With transition-state theory on r2SCAN+rVV10, we obtain for the reaction Hf(NMe2)4 → C8H23HfN4* + H* (by C-H scission; Hf(NMe2)4 = tetrakis(dimethylamido)hafnium) at a full inhibitor layer of butanal (bound by butanal → C4H7O* + ½ H2; 6.1 per nm²), less one molecule per cell, on pristine Co(0001) (1.47 nm² cell, gas at 10 Pa) (remark: not checked against measurements; an unconfirmed saddle; the inhibitors move aside, over an unknown barrier; the reference layer relaxed to a lower form; with estimated vibrations) an Arrhenius activation energy at 250 °C, relative to the adsorbed state of 1.75 eV, a log10(A / s⁻¹) for the reaction from the adsorbed state at 250 °C of 9.9, a log10 of the rate constant from the adsorbed state in s⁻¹ at 250 °C of -7.0 and a log10 of the fraction of impinging molecules that react at 250 °C of -21.8.
With transition-state theory on r2SCAN+rVV10, we obtain for the reaction [C2H4S2]H* + MoO2Cl2 → [C2H4S2]MoO2Cl* + HCl at a full inhibitor layer of 1,2-ethanedithiol (bound by ethanedithiol → C2H5S2* + ½ H2; 3.4 per nm²) on bare TiN(100) (1.78 nm² cell, gas at 10 Pa) (remark: not checked against measurements; a higher saddle may lie on the way; an unconfirmed saddle; the reference layer relaxed to a lower form; with estimated vibrations) an Arrhenius activation energy at 400 °C, relative to the adsorbed state of 0.83 eV, a log10(A / s⁻¹) for the reaction from the adsorbed state at 400 °C of 13.2, a log10 of the rate constant from the adsorbed state in s⁻¹ at 400 °C of 7.0 and a log10 of the fraction of impinging molecules that react at 400 °C of 0.0.
With transition-state theory on r2SCAN+rVV10, we obtain for the reaction O-H* + Hf(NMe2)4 → O-Hf(NMe2)3* + HNMe2 (Hf(NMe2)4 = tetrakis(dimethylamido)hafnium) at a full inhibitor layer of CF3C2H4SH (bound by CF3C2H4SH + OH* → C3H4SF3* + H2O; 3.3 per nm²) on amorphous HfO2 surface bearing 6.7 OH groups per nm² (1.19 nm² cell, gas at 10 Pa) (remark: not checked against measurements; an unconfirmed saddle; one patch of a glass that a learned potential made; with estimated vibrations) an Arrhenius activation energy at 250 °C, relative to the adsorbed state of 0.56 eV, a log10(A / s⁻¹) for the reaction from the adsorbed state at 250 °C of 7.2, a log10 of the rate constant from the adsorbed state in s⁻¹ at 250 °C of 1.7, a base-10 logarithm of the reverse rate coefficient in s⁻¹ at 250 °C of 10.7 and a log10 of the fraction of impinging molecules that react at 250 °C of -10.7.
With transition-state theory on HSE06-D3(BJ)//r2SCAN+rVV10, we obtain for the reaction Ru(acac)2* + H2 → RuH(acac)* + Hacac on amorphous Si3N4 with 4.3 NH2 and 4.3 NH per nm², carrying the product of N-H* + Ru(acac)3 → N-Ru(acac)2* + Hacac (2.33 nm² cell, gas at 10 Pa) (remark: not checked against measurements; a higher saddle may lie on the way; an approximate top, which may be no true saddle; its edge-sharing tetrahedra may be unusually reactive; one patch of a glass that a learned potential made; the slab has a lower form) an Arrhenius activation energy at 250 °C, relative to the adsorbed state of 1.15 eV, a log10 of the rate constant from the adsorbed state in s⁻¹ at 250 °C of -1.0, a base-10 logarithm of the reverse rate coefficient in s⁻¹ at 250 °C of 7.8 and a log10 of the fraction of impinging molecules that react at 250 °C of -13.7.
Calculations on the reaction Mo(PhEt)2 → C16H19Mo* + H* (by C-H scission; Mo(PhEt)2 = bis(ethylbenzene)molybdenum) at a full inhibitor layer of butanethiol (bound by BuSH → C4H9S* + ½ H2; 6.1 per nm²), less one molecule per cell, on pristine W(110) (1.48 nm² cell, gas at 10 Pa) with transition-state theory on rev-vdW-DF2//r2SCAN+rVV10 (remark: not checked against measurements; an unconfirmed saddle; the reference layer relaxed to a lower form; with estimated vibrations) yield an Arrhenius activation energy at 250 °C, relative to the adsorbed state of 1.40 eV, a log10 of the rate constant from the adsorbed state in s⁻¹ at 250 °C of -1.9 and a base-10 logarithm of the reverse rate coefficient in s⁻¹ at 250 °C of 10.7.
Calculations on the reaction Ru(EtCp)2 → C14H17Ru* + H* (by C-H scission; Ru(EtCp)2 = bis(ethylcyclopentadienyl)ruthenium) at a full inhibitor layer of octylphosphonic acid (bound by OctPO3H2 → PC8H18O3* + ½ H2; 5.4 per nm²), less one molecule per cell, on bare Cu(111) (1.48 nm² cell, gas at 10 Pa) with transition-state theory on rev-vdW-DF2//r2SCAN+rVV10 (remark: not checked against measurements; from a constrained structure, not a true saddle; the inhibitors move aside, over an unknown barrier; the reference layer relaxed to a lower form; with estimated vibrations) yield an Arrhenius activation energy at 250 °C, relative to the adsorbed state of 3.69 eV, a log10 of the rate constant from the adsorbed state in s⁻¹ at 250 °C of -21.6 and a log10 of the fraction of impinging molecules that react at 250 °C of -36.9.
With transition-state theory on optB88-vdW//r2SCAN+rVV10, we obtain for the reaction Ta(NMe2)5 → Ta(NMe2)4* + NMe2* (Ta(NMe2)5 = pentakis(dimethylamido)tantalum) at a full inhibitor layer of bis(dimethylamino)dimethylsilane (bound by SiMe2(NMe2)2 → SiC4H12N* + C2H6N*; 1.3 per nm²) on bare c-TaN(100) (distorted) (1.54 nm² cell, gas at 10 Pa) (remark: not checked against measurements; from a constrained structure, not a true saddle; its electronic state is in doubt; the ideal slab's distortion is peculiar to this cell; with estimated vibrations) an Arrhenius activation energy at 250 °C, relative to the adsorbed state of 1.54 eV, a log10 of the rate constant from the adsorbed state in s⁻¹ at 250 °C of -4.6 and a log10 of the one-way (forward) rate per site in s⁻¹ at 250 °C, with no reverse reaction of -10.7.
With transition-state theory on optB88-vdW//r2SCAN+rVV10, we obtain for the reaction Cl* + Hf(MeCp)2Me(OMe) → Me* + Hf(MeCp)2Cl(OMe) (Hf(MeCp)2Me(OMe) = methoxo(methyl)bis(methylcyclopentadienyl)hafnium) on Si(100)-(2×1), with one Cl on each dimer atom (1.18 nm² cell, gas at 10 Pa) (remark: r2SCAN+rVV10 missed its lab check on sticking probabilities; a lower path may exist; the saddle covers only part of the step) an Arrhenius activation energy at 250 °C, relative to the adsorbed state of 0.66 eV, a log10 of the rate constant from the adsorbed state in s⁻¹ at 250 °C of 5.5, a base-10 logarithm of the reverse rate coefficient in s⁻¹ at 250 °C of -4.9 and a log10 of the fraction of impinging molecules that react at 250 °C of -6.0.
Calculations on the reaction C4H7O2* + H2O → nPrCOOH + OH* at a full inhibitor layer of butanoic acid (bound by nPrCOOH → C4H7O2* + ½ H2; 6.3 per nm²) on pristine Ru(0001) (1.57 nm² cell, gas at 10 Pa) with transition-state theory on r2SCAN+rVV10 (remark: this method missed its lab check on layers' densities and losses; includes a rearrangement of the surface; the saddle may be that of another motion) yield an Arrhenius activation energy at 250 °C, relative to the adsorbed state of 1.12 eV, a log10(A / s⁻¹) for the reaction from the adsorbed state at 250 °C of 13.2 and a log10 of the rate constant from the adsorbed state in s⁻¹ at 250 °C of 2.4.
With transition-state theory on rev-vdW-DF2//r2SCAN+rVV10, we obtain for the reaction O-H* + Zr(NMe2)4 → O-Zr(NMe2)3* + HNMe2 (Zr(NMe2)4 = tetrakis(dimethylamido)zirconium) at a full inhibitor layer of butanethiol (bound by BuSH + OH* → C4H9S* + H2O; 3.0 per nm²), less one molecule per cell, on hydroxylated m-ZrO2(-111) with 4.5 × 10¹⁴ bridging OH/cm² (1.33 nm² cell, gas at 10 Pa) (remark: not checked against measurements; an unconfirmed saddle; other bonds change too; with estimated vibrations) an Arrhenius activation energy at 250 °C, relative to the adsorbed state of 0.37 eV, a log10 of the rate constant from the adsorbed state in s⁻¹ at 250 °C of 9.5, a base-10 logarithm of the reverse rate coefficient in s⁻¹ at 250 °C of 11.2 and a log10 of the fraction of impinging molecules that react at 250 °C of -5.7.
With transition-state theory on optB88-vdW//r2SCAN+rVV10, we obtain for the reaction Ge-H* + Hf(NEtMe)4 → Ge-Hf(NEtMe)3* + HNEtMe (Hf(NEtMe)4 = tetrakis(ethylmethylamido)hafnium) on H-covered Si0.5Ge0.5(100)-(2×1) in which both atoms of every dimer carry one H each (1.22 nm² cell, gas at 10 Pa) (remark: r2SCAN+rVV10 missed its lab check on sticking probabilities; crowded by its periodic images; one random arrangement of the alloy) an Arrhenius activation energy at 250 °C, relative to the adsorbed state of 0.31 eV, a log10 of the rate constant from the adsorbed state in s⁻¹ at 250 °C of 10.1, a base-10 logarithm of the reverse rate coefficient in s⁻¹ at 250 °C of 12.4 and a log10 of the fraction of impinging molecules that react at 250 °C of -0.2.
With transition-state theory on rev-vdW-DF2//r2SCAN+rVV10, we obtain for the reaction N-H* + MoCl5 → N-MoCl4* + HCl on amorphous Si2N2O with 1.7 NH2, 3.4 OH and 3.4 NH per nm² (1.18 nm² cell, gas at 10 Pa) (remark: this method missed its lab check on sticking probabilities; includes a surface proton's move; its edge-sharing tetrahedra may be unusually reactive; one patch of a glass that a learned potential made; the slab has a lower form; with estimated vibrations) an Arrhenius activation energy at 250 °C, relative to the adsorbed state of 0.80 eV and a log10 of the rate constant from the adsorbed state in s⁻¹ at 250 °C of 5.1.
Calculations on the reaction SiCl4 → SiCl3* + Cl* on clean Ge(100)-p(2×2) with buckled dimers (1.28 nm² cell, gas at 10 Pa) with transition-state theory on optB88-vdW//r2SCAN+rVV10 (remark: r2SCAN+rVV10 missed its lab check on sticking probabilities; a lower path may exist) yield an Arrhenius activation energy at 250 °C, relative to the adsorbed state of 0.49 eV, a log10 of the rate constant from the adsorbed state in s⁻¹ at 250 °C of 7.2, a base-10 logarithm of the reverse rate coefficient in s⁻¹ at 250 °C of -2.8 and a log10 of the fraction of impinging molecules that react at 250 °C of -4.4.
With transition-state theory on r2SCAN+rVV10, we obtain for the reaction Hf(NMe2)4 → C8H23HfN4* + H* (by C-H scission; Hf(NMe2)4 = tetrakis(dimethylamido)hafnium) at a full inhibitor layer of acetic acid (bound by AcOH → C2H3O2* + ½ H2; 7.2 per nm²) on bare Pt(111) (1.67 nm² cell, gas at 10 Pa) (remark: not checked against measurements; an inhibitor lifts off the surface, over an unknown barrier; an unconfirmed saddle; includes a rearrangement of the surface; the inhibitors move aside, over an unknown barrier; with estimated vibrations) an Arrhenius activation energy at 250 °C, relative to the adsorbed state of 0.67 eV, a log10(A / s⁻¹) for the reaction from the adsorbed state at 250 °C of 9.2, a log10 of the rate constant from the adsorbed state in s⁻¹ at 250 °C of 2.8 and a log10 of the fraction of impinging molecules that react at 250 °C of -11.9.
Calculations on the reaction [C6H5FN]* + MoCl5 → Cl* + [C6H5FN]MoCl4 at a full inhibitor layer of FC6H4NH2 (bound by FC6H4NH2 + OH* → C6H5NF* + H2O; 3.6 per nm²) on amorphous Al2O3 surface bearing 7.2 OH groups per nm² (1.11 nm² cell, gas at 10 Pa) with transition-state theory on rev-vdW-DF2//r2SCAN+rVV10 (remark: not checked against measurements; from a constrained structure, not a true saddle; one patch of a glass that a learned potential made; the adsorbed precursor is ionized, so this holds only at about one per cell; the constraint may raise the top; the slab has a lower form; with estimated vibrations) yield an Arrhenius activation energy at 400 °C, relative to the adsorbed state of 1.43 eV and a log10 of the rate constant from the adsorbed state in s⁻¹ at 400 °C of -0.4.
With transition-state theory on rev-vdW-DF2//r2SCAN+rVV10, we obtain for the reaction Hf(NEtMe)4 → Hf(NEtMe)3* + NEtMe* (opening one of the surface's Si-O bonds; Hf(NEtMe)4 = tetrakis(ethylmethylamido)hafnium) on a-SiO2 (4.1 Si-CH3/nm²) (1.45 nm² cell, gas at 10 Pa) (remark: this method missed its lab check on sticking probabilities; a lower path may exist; may include the release of crowding strain; one patch of a glass that a learned potential made; the saddle covers only part of the step; the slab may have a lower form) an Arrhenius activation energy at 250 °C, relative to the adsorbed state of 1.76 eV, a log10 of the rate constant from the adsorbed state in s⁻¹ at 250 °C of -9.8, a base-10 logarithm of the reverse rate coefficient in s⁻¹ at 250 °C of -3.6 and a log10 of the fraction of impinging molecules that react at 250 °C of -22.6.
With transition-state theory on r2SCAN+rVV10, we obtain for the reaction O-H* + MoO2Cl2 → O-MoO2Cl* + HCl at a full inhibitor layer of 3-hexyne (bound by hexyne + H* → C6H11*; 2.7 per nm²) on native oxide of tungsten, modeled as amorphous WO3 with 4.1 OH per nm² (1.46 nm² cell, gas at 10 Pa) (remark: not checked against measurements; from a constrained structure, not a true saddle; one patch of a glass that a learned potential made; with estimated vibrations) an Arrhenius activation energy at 400 °C, relative to the adsorbed state of 1.42 eV, a log10(A / s⁻¹) for the reaction from the adsorbed state at 400 °C of 11.8, a log10 of the rate constant from the adsorbed state in s⁻¹ at 400 °C of 1.2, a base-10 logarithm of the reverse rate coefficient in s⁻¹ at 400 °C of 9.3 and a log10 of the fraction of impinging molecules that react at 400 °C of -12.5.
With transition-state theory on optB88-vdW//r2SCAN+rVV10, we obtain for the reaction MoO2Cl2 → MoO2Cl* + Cl* at a full inhibitor layer of butanethiol (bound by BuSH → C4H9S* + H*; 3.6 per nm²), less one molecule per cell, on clean CoSi2(111) whose top three atomic planes are Si, Co and Si, in that order (1.10 nm² cell, gas at 10 Pa) (remark: not checked against measurements; with estimated vibrations) an Arrhenius activation energy at 400 °C, relative to the adsorbed state of 0.39 eV, a log10 of the rate constant from the adsorbed state in s⁻¹ at 400 °C of 10.3, a base-10 logarithm of the reverse rate coefficient in s⁻¹ at 400 °C of 12.2 and a log10 of the one-way (forward) rate per site in s⁻¹ at 400 °C, with no reverse reaction of 4.2.
Calculations on the reaction O-H* + MoOCl4 → O-MoOCl3* + HCl on amorphous InGaZnO4 with 6.9 OH per nm² (1.16 nm² cell, gas at 10 Pa) with transition-state theory on rev-vdW-DF2//r2SCAN+rVV10 (remark: this method missed its lab check on sticking probabilities; a higher saddle may lie on the way; an unconfirmed saddle; from a constrained structure, not a true saddle; includes a rearrangement of the surface; one patch of a glass that a learned potential made; the adsorbed molecule has a nearly broken bond; the slab has a lower form; with estimated vibrations) yield an Arrhenius activation energy at 250 °C, relative to the adsorbed state of 1.53 eV and a log10 of the rate constant from the adsorbed state in s⁻¹ at 250 °C of -1.2.
Calculations on the reaction O-H* + Ru(EtCp)(NC4H4) → O-Ru(EtCp)* + pyrrole (Ru(EtCp)(NC4H4) = (ethylcyclopentadienyl)(pyrrolyl)ruthenium) on amorphous MoO3 slab with a surface OH density of 4.1 per nm², modeling the native oxide on molybdenum (1.46 nm² cell, gas at 10 Pa) with transition-state theory on optB88-vdW//r2SCAN+rVV10 (remark: r2SCAN+rVV10 missed its lab check on sticking probabilities; an upper limit; from a constrained structure, not a true saddle; one patch of a glass that a learned potential made; with estimated vibrations) yield an Arrhenius activation energy at 250 °C, relative to the adsorbed state of 0.38 eV and a log10 of the rate constant from the adsorbed state in s⁻¹ at 250 °C of 9.1.
With transition-state theory on rev-vdW-DF2//r2SCAN+rVV10, we obtain for the reaction Ru(EtCp)* + H2 → RuH* + EtCpH on AlN(0001), with NH2 on three in four of the top Al atoms and NH3 on the rest, carrying the product of N-H* + Ru(EtCp)(dmpd) → N-Ru(EtCp)* + Hdmpd (1.00 nm² cell, gas at 10 Pa) (remark: not checked against measurements; a lower path may exist; a structure isn't fully relaxed; the polar slab has an unscreened field; the precursor's own reaction is doubtful; the saddle covers only part of the step; the saddle may be that of another motion) an Arrhenius activation energy at 250 °C, relative to the adsorbed state of 2.07 eV, a log10 of the rate constant from the adsorbed state in s⁻¹ at 250 °C of -8.1, a base-10 logarithm of the reverse rate coefficient in s⁻¹ at 250 °C of 6.4 and a log10 of the one-way (forward) rate per site in s⁻¹ at 250 °C, with no reverse reaction of -14.5.
Calculations on the reaction Hf(NMe2)4 → C8H23HfN4* + H* (by C-H scission; Hf(NMe2)4 = tetrakis(dimethylamido)hafnium) on pristine Ta(110) (1.23 nm² cell, gas at 10 Pa) with transition-state theory on optB88-vdW//r2SCAN+rVV10 (remark: r2SCAN+rVV10 missed its lab check on sticking probabilities) yield an Arrhenius activation energy at 250 °C, relative to the adsorbed state of 0.35 eV, a log10 of the rate constant from the adsorbed state in s⁻¹ at 250 °C of 9.2, a base-10 logarithm of the reverse rate coefficient in s⁻¹ at 250 °C of -3.5 and a log10 of the fraction of impinging molecules that react at 250 °C of 0.0.
With transition-state theory on rev-vdW-DF2//r2SCAN+rVV10, we obtain for the reaction O-H* + Hf(NMe2)4 → O-Hf(NMe2)3* + HNMe2 (with further changes of bonds; Hf(NMe2)4 = tetrakis(dimethylamido)hafnium) on GaN(0001) slab in which three of every four top gallium atoms carry OH and the fourth carries H2O (1.05 nm² cell, gas at 10 Pa) (remark: this method missed its lab check on sticking probabilities; a lower path may exist; a lower, reacted state exists; the polar slab has an unscreened field; the slab has a lower form) an Arrhenius activation energy at 250 °C, relative to the adsorbed state of 0.24 eV, a log10 of the rate constant from the adsorbed state in s⁻¹ at 250 °C of 10.4 and a log10 of the fraction of impinging molecules that react at 250 °C of -5.6.
With transition-state theory on rev-vdW-DF2//r2SCAN+rVV10, we obtain for the reaction MoOCl3* + H2 → MoHOCl2* + HCl on non-crystalline Ta2O5 with 4.7 OH nm⁻², on which O-H* + MoOCl4 → O-MoOCl3* + HCl has taken place (1.27 nm² cell, gas at 10 Pa) (remark: not checked against measurements; a lower path may exist; one patch of a glass that a learned potential made; the precursor's own reaction is doubtful; the slab has a lower form) an Arrhenius activation energy at 250 °C, relative to the adsorbed state of 0.98 eV, a log10 of the rate constant from the adsorbed state in s⁻¹ at 250 °C of 0.9, a base-10 logarithm of the reverse rate coefficient in s⁻¹ at 250 °C of 8.6 and a log10 of the fraction of impinging molecules that react at 250 °C of -12.1.